According to r²SCAN+SOC, rhombohedral SnIn$_5$Ag$_3$Au$_3$Pd$_3$ (R3, rhombohedral) (remark: doubtful: it includes the strain energy of another functional's geometry) has a mixing energy relative to PdAuAgSn$_2$ and PdAuAgIn$_2$ in the P3m1 structure of -10.43 meV per atom. At the PET-OMat-S (machine-learned potential) level, rhombohedral Sn$_2$In$_4$Ag$_3$Au$_3$Pd$_3$ (R3, rhombohedral) (remark: doubtful: the cell and its end members may not have kept one structure) shows a mixing energy relative to PdAuAgSn$_2$ and PdAuAgIn$_2$ in the P3m1 structure of -8.900 meV per atom.